Calculations on the reaction [C6H6N]* + MoO2Cl2 → Cl* + [C6H6N]MoO2Cl at a full inhibitor layer of aniline (bound by aniline + NH2* → C6H6N* + NH3; 3.8 per nm²) on aminated m-HfO2(001) slab carrying bridge-bonded NH2 (3.8 nm⁻²) and bridge-bonded OH (3.8 nm⁻²) (in-plane cell area 1.06 nm²) with rev-vdW-DF2//r2SCAN+rVV10 (remark: not checked against measurements; an unconfirmed saddle; the slab has a lower form) yield a transition-state energy (relative to the separated reactants) of 0.74 eV and an activation barrier (from the adsorbed state) of 1.15 eV. Calculations on the reaction [C4H11O3Si]H* + Hf(NMe2)4 → [C4H11O3Si]Hf(NMe2)3* + HNMe2 (Hf(NMe2)4 = tetrakis(dimethylamido)hafnium) at a full inhibitor layer of butyltrihydroxysilane (bound by Si(nBu)(OH)3 → SiC4H11O3* + ½ H2; 5.4 per nm²) on bare Cu(111) (1.48 nm² cell, gas at 10 Pa) with transition-state theory on rev-vdW-DF2//r2SCAN+rVV10 (remark: not checked against measurements; from a constrained structure, not a true saddle; the reference layer relaxed to a lower form; with estimated vibrations) yield a log10 of the rate constant of the reaction from the adsorbed state in s⁻¹ (250 °C) of -37.0. With r2SCAN+rVV10, we obtain for H2O adsorbed on a full inhibitor layer of butylamine (bound by BuNH2 → C4H10N* + ½ H2; 6.1 per nm²) on clean W(110) (in-plane cell area 1.48 nm²) a change in the cell's dipole moment on adsorption (positive if its positive end points outward) of 0.25 e Å, a change in work function on adsorption of -0.30 eV, a zero-point correction to the adsorption energy of 0.02 eV and a harmonic entropy of adsorption (250 °C, 1 bar) of -80 J/(mol K). With transition-state theory on r2SCAN+rVV10 (no better than guessing on published processes), we obtain for the initial uptake of bis(ethylcyclopentadienyl)ruthenium with no inhibitor on θ-TaN(0001), with a full layer of NH in the places of the next N versus methylated amorphous SiO2 (a model of SiOCH), with 2.8 Si-CH3 and 1.4 OH per nm² (precursor pressure of 10 Pa) (remark: this method missed its lab check on sticking probabilities; first steps on ideal surfaces, not a film's selectivity; one patch of a glass that a learned potential made; the slab may have a lower form; this approach missed its lab check on selectivity; uptake on SiOCH may be too high) a log10 of the uptake rate on NH-covered TaN over that on SiOCH (250 °C) of -8.3 and a log10 of the uptake rate on NH-covered TaN over that on SiOCH (350 °C) of -7.6. With optB88-vdW//r2SCAN+rVV10, we obtain for the reaction SiMe2(nOct)(NMe2) → C12H28NSi* + H* (by C-H scission, on the surface's metal atoms; SiMe2(nOct)(NMe2) = (dimethylamino)dimethyl(octyl)silane) on TiN (100), bare (in-plane cell area 1.78 nm²) (remark: not checked against measurements) a reaction energy (from the separated reactants to the adsorbed products) of -1.08 eV. Calculations on the reaction O-[C10H23Si]* + HfCp(NMe2)3 → O-Hf(C5H5)(NMe2)2* + [C10H23Si]NMe2 (HfCp(NMe2)3 = (cyclopentadienyl)tris(dimethylamido)hafnium) at a full inhibitor layer of (dimethylamino)dimethyl(octyl)silane (bound by SiMe2(nOct)(NMe2) + H* → SiC10H23* + C2H7N; 2.8 per nm²) on non-crystalline SiO2 with 4.1 surface OH groups per square nanometer (cell footprint 1.45 nm², gas pressure set to 10 Pa) with transition-state theory on HSE06-D3(BJ)//r2SCAN+rVV10 (remark: not checked against measurements; a higher saddle may lie on the way; a spectator ligand has slipped on or left its metal; an unconfirmed saddle; one patch of a glass that a learned potential made; the separated products may be too high; the slab has a lower form; with estimated vibrations) yield a log10 of the net rate per site in s⁻¹, ignoring competing reactions (150 °C) of -40.6, a log10 of the net rate per site in s⁻¹, ignoring competing reactions (250 °C) of -33.8 and a log10 of the net rate per site in s⁻¹, ignoring competing reactions (350 °C) of -29.2. Calculations on H2 adsorbed on Si(100)-(2×1), with one H on each dimer atom, carrying the product of Si-H* + Ru(dmpd)2 → Si-Ru(dmpd)* + Hdmpd (with further changes of bonds) (1.18 nm² cell, gas at 10 Pa) with transition-state theory on optB88-vdW//r2SCAN+rVV10 (remark: not checked against measurements; includes a rearrangement of the surface; the precursor's own reaction is doubtful) yield a log10 of the equilibrium fractional coverage by the intact molecule, ignoring reactions (250 °C) of -10.2. Calculations on the reaction CoCp2 → C10H9Co* + H* (by C-H scission; CoCp2 = bis(cyclopentadienyl)cobalt) at a full inhibitor layer of acetic acid (bound by AcOH → C2H3O2* + ½ H2; 7.6 per nm²), less one molecule per cell, on clean Ru(0001) (cell footprint 1.57 nm², gas pressure set to 10 Pa) with transition-state theory on optB88-vdW//r2SCAN+rVV10 (remark: not checked against measurements; with estimated vibrations) yield a Arrhenius activation energy of the reaction from the adsorbed state (250 °C) of 2.06 eV, a log10 of the rate constant of the reaction from the adsorbed state in s⁻¹ (250 °C) of -8.1, a log10 of the reverse rate constant in s⁻¹ (250 °C) of 13.0 and a log10 of the reaction probability per collision (250 °C) of -20.6. With transition-state theory on optB88-vdW//r2SCAN+rVV10, we obtain for Mo(CO)6 adsorbed on a full inhibitor layer of iodoethane (bound by EtI → C2H5* + I*; 2.6 per nm²) on clean Mo(110) (cell footprint 1.54 nm², gas pressure set to 10 Pa) (remark: not checked against measurements; it binds more strongly between the inhibitors; the inhibitors move aside, over an unknown barrier; with estimated vibrations) a log10 of the equilibrium fractional coverage by the intact molecule, ignoring reactions (250 °C) of -9.3. With transition-state theory on HSE06-D3(BJ)//r2SCAN+rVV10, we obtain for MoO2Cl2 adsorbed on a full inhibitor layer of pyridine (bound by pyridine → C5H4N* + H*; 2.0 per nm²), less one molecule per cell, on amorphous MoO3 with an OH density of 4.1 nm⁻², as a model of native Mo oxide (in-plane cell area 1.46 nm²) (remark: not checked against measurements; a better pose may have been missed; its electronic state is in doubt; one patch of a glass that a learned potential made; with estimated vibrations) a Arrhenius activation energy of molecular desorption (400 °C) of 1.10 eV, a log10 of the rate constant of molecular desorption in s⁻¹ (250 °C) of 7.5, a log10 of the rate constant of molecular desorption in s⁻¹ (400 °C) of 9.9 and a log10 of the rate constant of molecular desorption in s⁻¹ (550 °C) of 11.4. With ωB97M-V//r2SCAN+rVV10, we obtain for the reaction Si-H* + SiH3Cl → Si-Cl* + SiH4 on H-terminated Si0.5Ge0.5(100)-(2×1) (one H per dimer atom) (in-plane cell area 1.22 nm²) (remark: not checked against measurements; one random arrangement of the alloy) a reaction energy (from the separated reactants to the adsorbed products) of -0.29 eV, a reaction energy (from the separated reactants to the separated products) of -0.07 eV and a desorption energy of the gaseous product of 0.22 eV. Calculations on the reaction C6H12BO3* + H* → C6H13BO3 at a full inhibitor layer of pinacolborane (bound by HBpin + H* → BC6H12O2* + H2; 2.7 per nm²) on non-crystalline Al2O3 with 7.2 surface OH groups per square nanometer (in-plane cell area 1.11 nm²) with transition-state theory on HSE06-D3(BJ)//r2SCAN+rVV10 (remark: r2SCAN+rVV10 missed its lab check on layers' densities and losses; one patch of a glass that a learned potential made; the slab has a lower form) yield a Arrhenius activation energy of the forward reaction (250 °C) of 0.64 eV, a log10 of the rate constant of the forward reaction in s⁻¹ (250 °C) of 7.0, a log10 of the reverse rate constant in s⁻¹ (250 °C) of 12.2, a Arrhenius activation energy of desorption of the gaseous product (250 °C) of 0.79 eV and a log10 of the rate constant of desorption of the gaseous product in s⁻¹ (250 °C) of 10.5.